Simulation summary

monoclinic ordered Cd₀.₆₂₅Zn₀.₃₇₅Te (space group Cm) | DFT-PBE | average electron effective mass: 0.06 m₀
tetragonal Zn₃S₂Se (space group I4̄m2), -0.5% biaxial strain in the (001) plane | GLLB-SC | average electron effective mass: 0.17 m₀
orthorhombic BaSr₂Ti₃O₉ (space group Cmmm) | DFT-r2SCAN | average electron effective mass: 0.62 m₀
orthorhombic ordered Hf₀.₇₅Zr₀.₂₅O₂ (space group Pmm2), +2.25% biaxial strain in the (100) plane, other dimensions held | DFT-PBEsol (remark: doubtful: the result may have an error that comes from the set-up or the analysis) | average electron effective mass: 1.00 m₀
monoclinic YSc₂AlN₄ (space group Cm) | DFT-r2SCAN | average electron effective mass: 0.31 m₀
orthorhombic Al₃P₂As (space group Imm2) | DFT-r2SCAN (remark: doubtful) | average electron effective mass: 0.32 m₀
rhombohedral CoAlO₃ (space group R3̄) | DFT-PBE | average electron effective mass: 1.76 m₀
monoclinic Ga₂Al₂SiO₈ (space group Cm), +1.5% biaxial strain in the (001) plane | mBJ | average electron effective mass: 0.43 m₀
trigonal Al₃PAs₂ (space group P3m1) | PBE+D3(BJ) | average electron effective mass: 0.33 m₀
GeSiN2 (space group P3m1) | DFT-r2SCAN | average electron effective mass: 0.51 m₀
Pb3ZnSSe3 (space group R3m) | DFT (LDA) | average electron effective mass: 0.29 m₀
diamond (carbon), at 6 GPa | DFT-r2SCAN | average electron effective mass: 0.38 m₀; vs experiment: C (diamond, Fd-3m) at ambient pressure: electron mass = 0.386 m_e (single crystal, conductivity, time-resolved cyclotron resonance)
tetragonal aluminum phosphate (space group I4̄), +1.2% uniaxial strain along [110] | GLLB-SC | average electron effective mass: 0.61 m₀
aluminum nitride, +1% biaxial strain in the (10-10) plane | DFT-PBE | average electron effective mass: 0.29 m₀
Zn7S6Se (space group Imm2), -1.5% biaxial strain in the (001) plane, other dimensions held | DFT-r2SCAN | average electron effective mass: 0.19 m₀
Mg2CdZnO4 (space group C2) | DFT-PBEsol | average electron effective mass: 0.24 m₀
monoclinic ordered Cd₀.₅Zn₀.₅MoO₄ (space group P2), +1.6% biaxial strain in the (100) plane | GLLB-SC | average electron effective mass: 1.93 m₀
monoclinic TaNbO₅ (space group Pm), -1% uniaxial strain along [100] | DFT-PBEsol (remark: doubtful) | average electron effective mass: 0.51 m₀
tetragonal HfSn₅N₈ (space group I4̄) | LAK | average electron effective mass: 0.17 m₀
tetragonal PbSnMgS₃ (space group I4mm) | DFT-PBEsol (remark: doubtful) | average electron effective mass: 0.16 m₀
trigonal YGa₂N₃ (space group P3̄m1) | DFT (LDA) | average electron effective mass: 0.27 m₀
tetragonal ordered Mg₀.₅Zn₀.₅O (space group P4/mmm) | TPSS | average electron effective mass: 0.26 m₀
trigonal Mg₄TiSiO₈ (space group P3m1) | revPBE (remark: doubtful) | average electron effective mass: 8.24 m₀
rhombohedral AlBiFe₂O₆ (space group R3) | DFT-PBEsol | average electron effective mass: 1.65 m₀
rhombohedral InGaO₃ (space group R3c) | PW91 | average electron effective mass: 0.19 m₀
KLiNb2O6 (space group R3m), +1.6% biaxial strain in the (0001) plane | DFT-r2SCAN | average electron effective mass: 1.85 m₀
beta-silicon nitride (space group P6₃/m) | GFN1-xTB (tight binding) | average electron effective mass: 1.25 m₀; vs experiment: Si3N4 (amorphous): electron mass = 0.5 m_e (film, approximate value)
Sr2TiSnO6 (space group P4/mmm), +2.25% shear strain between [110] and [001] | DFT-PBE | average electron effective mass: 0.40 m₀
monoclinic Bi₂As₄SeTe₈ (space group Cm) | PBE+D3(BJ) (remark: doubtful: the gap is so narrow that the bands may be inverted) | average electron effective mass: 0.09 m₀
rhombohedral La₄Y₂O₉ (space group R3), +1% biaxial strain in the (0001) plane | DFT-r2SCAN | average electron effective mass: 1.10 m₀
CuI (space group P3m1) | PBE+D3(BJ) | average electron effective mass: 0.21 m₀; vs experiment: CuI (F-43m): electron mass = 0.33 m_e (weighted average over directions)
Ba2ZrTiO6 (space group Fm-3m), +0.5% uniaxial strain along [110] | DFT-PBE | average electron effective mass: 0.61 m₀